Task: estimate the DFT (r2SCAN) result for Zn4TaNbO9 (space group P3c1) (remark: doubtful).
Answer: hole effective mass (harmonic mean over directions) 1.479 m₀

Q: What does AM05 give for Ba2SnOS3 (space group Immm) (remark: doubtful)?
A: The hole effective mass (harmonic mean over directions) is 0.676 m₀.